Simulation summary

Al4Co5Fe(110) surface (space group #123), slab thickness = 6.0 Å
functional: GGA-PBEsol
density of states within about 0.2 eV of the Fermi level: 0.851 states/eV per atom
spin polarisation near the Fermi level: -18.45 %
largest spin moment on one atom: 2.823 μB

MgYSc (space group P4/nmm), (100) surface, 8.4 Å film
functional: r2SCAN+rVV10
density of states within about 0.2 eV of the Fermi level: 1.284 states/eV per atom

SnMg7(100) surface (space group #139), slab thickness = 11.2 Å
functional: vdW-DF-cx
remark: doubtful
density of states within about 0.2 eV of the Fermi level: 0.481 states/eV per atom

Al5NiCo2Ir2 (space group #10)
functional: r²SCAN
density of states within about 0.2 eV of the Fermi level: 0.393 states/eV per atom

FePt4 (space group I4/m)
functional: r²SCAN
density of states within about 0.2 eV of the Fermi level: 0.991 states/eV per atom
spin polarisation near the Fermi level: -43.65 %
largest spin moment on one atom: 3.471 μB

In6Zr5Y(001) surface (space group #71), slab thickness = 13.4 Å
functional: HSE
density of states within about 0.2 eV of the Fermi level: 0.637 states/eV per atom

Ir2YB2(010) surface (space group #70), slab thickness = 4.6 Å
functional: r²SCAN
density of states within about 0.2 eV of the Fermi level: 0.624 states/eV per atom

SnAu(100) surface (space group #62), slab thickness = 8.7 Å
functional: HSE
density of states within about 0.2 eV of the Fermi level: 0.405 states/eV per atom

PtY3Mg3Si2(10-10) surface (space group #189), slab thickness = 12.4 Å
functional: r2SCAN+SOC
density of states within about 0.2 eV of the Fermi level: 0.368 states/eV per atom

AlZn4Cu4(110) surface (space group #139), slab thickness = 11.0 Å
functional: MS-PBEl
remark: doubtful
density of states within about 0.2 eV of the Fermi level: 0.265 states/eV per atom

Sc2CoIn (space group P4/mmm)
functional: GGA-PBEsol
density of states within about 0.2 eV of the Fermi level: 0.535 states/eV per atom
mean Fermi velocity: 3.579 10⁵ m/s
spin polarisation near the Fermi level: 1.60 %
largest spin moment on one atom: 0.699 μB

CrRh (space group P4/mmm), (110) surface, 5.5 Å film
functional: r²SCAN
density of states within about 0.2 eV of the Fermi level: 1.267 states/eV per atom
spin polarisation near the Fermi level: 50.87 %
largest spin moment on one atom: 3.592 μB

HfPdCuIn (space group F-43m), (110) surface, 6.8 Å film
functional: HSE
density of states within about 0.2 eV of the Fermi level: 0.547 states/eV per atom

AlNiHf4(101) surface (space group #124), slab thickness = 6.1 Å
functional: DFT-LDA
density of states within about 0.2 eV of the Fermi level: 1.242 states/eV per atom

Al2AuCa(001) surface (space group #63), slab thickness = 7.0 Å
functional: HSEsol
remark: doubtful
density of states within about 0.2 eV of the Fermi level: 0.456 states/eV per atom

Ir3Si2(11-20) surface (space group #164), slab thickness = 6.0 Å
functional: r²SCAN
density of states within about 0.2 eV of the Fermi level: 0.535 states/eV per atom

Ag2AsSe3(010) surface (space group #44), slab thickness = 6.0 Å
functional: HSE
remark: doubtful
density of states within about 0.2 eV of the Fermi level: 0.096 states/eV per atom

InLa3Ge (space group #69)
functional: r2SCAN+D3(BJ)-ATM
density of states within about 0.2 eV of the Fermi level: 0.727 states/eV per atom

WRh2Cu, (100) film, about 8 Å thick ({110} on the underlying tetragonal axes), with Co for the outermost Cu
functional: BEEF-vdW
density of states within about 0.2 eV of the Fermi level: 1.256 states/eV per atom
spin polarisation near the Fermi level: -13.91 %
largest spin moment on one atom: 1.388 μB

InAu3Sb2(100) surface (space group #139), slab thickness = 7.9 Å
functional: r²SCAN
remark: doubtful
density of states within about 0.2 eV of the Fermi level: 0.563 states/eV per atom

AgPd3Te(010) surface (space group #11), slab thickness = 4.7 Å
functional: WC
density of states within about 0.2 eV of the Fermi level: 0.614 states/eV per atom

B2 CuGd(110) surface, slab thickness = 9.7 Å
functional: PBEsol+SOC
density of states within about 0.2 eV of the Fermi level: 1.332 states/eV per atom
largest spin moment on one atom: 6.784 μB
largest orbital moment on one atom, in size: 0.158 μB

Cu2Ag(110) surface (space group #139), slab thickness = 5.7 Å
functional: GGA-PBEsol
density of states within about 0.2 eV of the Fermi level: 0.342 states/eV per atom

Hf2Ni2Zn3 (space group C2/m), (100) surface, 4.1 Å film
functional: optPBE-vdW
density of states within about 0.2 eV of the Fermi level: 0.931 states/eV per atom